DFT results

- Ti3Ru2Os in P-3m1: GGA-PBEsol E_f -0.75 eV atom⁻¹
- δ′-LiAl3 in Pm-3m: PET-OMAD-S (machine-learned potential) E_f -0.08 eV atom⁻¹
- cubic NiRu2Al in F-43m: DFT-LDA E_f -0.07 eV atom⁻¹
- orthorhombic PtAg3 in Pmmm: PET-MAD-S 1.6 (machine-learned potential) E_f 0.00 eV atom⁻¹